{"compound": "tetragonal Ag2GaAlSe4", "space_group": "I-4", "system": "Ga-on-Ag antisite defect (Ga_Ag), 2a position with (x, y, z) = (0, 0, 0)", "method": "r²SCAN+rVV10 with HSE06 band edges", "remark": "further charges may be stable", "number of unpaired electrons per defect of charge +2": 0.00, "number of unpaired electrons per defect of charge +1": 1, "number of unpaired electrons per defect of charge 0": 0.00}